Calculations on the gold interstitial in hafnon (hafnium silicate) with DFT-HSE06 (remark: this charge state isn't settled) yield a nearest-neighbour distance dNN of Au (neighbour: Si), charge -3 of 2.34 Å, a nearest-neighbour distance dNN of Au (neighbour: Si), charge -4 of 2.34 Å and a nearest-neighbour distance dNN of Au (neighbour: Si), charge -5 of 2.35 Å.